First-principles data

| Compound | Space group | System | Method | Result |
|---|---|---|---|---|
| Cu2CdI4 | I-42m | - | HSE06 | lowest q = 0 optical phonon frequency ν_opt (minus sign if imaginary) 44.86 cm^-1 |
| Ni2GeO4 | Fd-3m | under an applied pressure of 12 GPa | r2SCAN | lowest q = 0 optical phonon frequency ν_opt (minus sign if imaginary) 174.8 cm^-1 |
| ScAlN2 | R3m | - | PET-OMAD-S (machine-learned potential) | lowest q = 0 optical phonon frequency ν_opt (minus sign if imaginary) 164.6 cm^-1; mean κ_lat (T = 300 K) 81.51 W m-1 K-1; phonon thermal conductivity perpendicular to the c-axis at 300 K 95.71 W m-1 K-1; phonon thermal conductivity along the c-axis at 300 K 53.09 W m-1 K-1; mean κ_lat of the monoisotopic crystal at T = 300 K 81.57 W m-1 K-1 |
| GaNbO4 | C2/m | (001) plane strained biaxially by -0.75% | r2SCAN | lowest q = 0 optical phonon frequency ν_opt (minus sign if imaginary) 114.5 cm^-1; ⟨ε∞⟩ 4.200; orientationally averaged refractive index in the long-wavelength limit 2.049 |